Computed values

When CaBr2Cl2 [P-1] is calculated with DFT-HSE06 (remark: doubtful: it includes the strain energy of another functional's geometry), the CaCl4–CaBr4 mixing energy (P-1 endmembers as reference) is -16.45 meV per atom.